PBEsol gives Al3 As3 In1 N1 (Cm) (+1% biaxial strain parallel to (001)) a distance from As to its farthest first-shell neighbor of 2.663 Å and a strain perpendicular to the (001) plane of -1.177 %.

PBEsol gives In7GaAs6Sb2 (Pm) (+1.6% biaxial strain in the (100) plane) a distance from As to its farthest first-shell neighbor of 2.686 Å and a strain perpendicular to the (100) plane of -1.213 %.

PBEsol gives As1 Mg2 O5 (Pnnm) (under uniaxial strain of -1% in the [010] direction) a distance from As to its farthest first-shell neighbor of 1.712 Å and a mean ε_trans of 0.242 %.

PBE predicts that As2 Cu2 O7 (C2) (+2% biaxial strain parallel to (100)) (remark: not the ground state) has a distance from As to its farthest first-shell neighbor of 1.769 Å and a strain perpendicular to the (100) plane of -1.018 %.

PBE predicts that As1 Ga1 In1 P1 (Pmm2) (under uniaxial strain of +2.4% in the [010] direction) has a distance from As to its farthest first-shell neighbor of 2.637 Å and a mean ε_trans of -0.545 %.

PBE+D3(BJ) gives Ti2P2As3I3 (Cm) (-1.5% uniaxial strain along [010]) a distance from As to its farthest first-shell neighbor of 2.796 Å and a mean ε_trans of 0.511 %.

r²SCAN gives Al2 As1 In4 N4 P1 (Cm) (under uniaxial strain of +3% in the [010] direction) a distance from As to its farthest first-shell neighbor of 2.579 Å and a mean ε_trans of -0.902 %.

PBEsol gives As1 Fe2 Sb1 (Amm2) (+3% biaxial strain parallel to (001)) a distance from As to its farthest first-shell neighbor of 2.488 Å and a strain perpendicular to the (001) plane of -2.988 %.

PBEsol predicts that LiLaVAs2 (Pmmm) (+1.2% biaxial strain in the (100) plane) has a distance from As to its farthest first-shell neighbor of 3.200 Å and a strain perpendicular to the (100) plane of -0.801 %.

rev-vdW-DF2 gives As1 I1 Sn2 (Pmc2₁) a distance from As to its farthest first-shell neighbor of 2.790 Å.

r²SCAN gives As1 Nb2 O10 Ta1 (Pm) (under uniaxial strain of -1% in the [010] direction) a distance from As to its farthest first-shell neighbor of 1.934 Å and a mean ε_trans of 0.283 %.

PBE gives Al1 As1 Ga1 N1 (Pmm2) a distance from As to its farthest first-shell neighbor of 2.410 Å.

PBE predicts that As5 Ga4 In2 P1 (Pm) (+0.8% biaxial strain parallel to (001)) has a distance from As to its farthest first-shell neighbor of 2.681 Å and a strain perpendicular to the (001) plane of -0.430 %.

PBEsol predicts that As2 Nb1 (C2/m) (under uniaxial strain of -0.5% in the [100] direction) has a distance from As to its farthest first-shell neighbor of 3.036 Å and a mean ε_trans of 0.109 %.

PBEsol gives As4 In6 N1 P1 (Pmm2) (-1.2% biaxial strain parallel to (001)) a distance from As to its farthest first-shell neighbor of 2.650 Å and a strain perpendicular to the (001) plane of 1.425 %.

r²SCAN predicts that TaNbAs2 (Imm2) (+1.6% biaxial strain in the (100) plane) has a distance from As to its farthest first-shell neighbor of 2.641 Å and a strain perpendicular to the (100) plane of -1.374 %.